First-principles data

LaY3Si4 in No. 38, Amm2 order with 50% unlike pairs; PET-OMAD-S (machine-learned potential); energy measured from that of the Amm2 ordering with an unlike-pair fraction of 39%: -19.20 meV atom⁻¹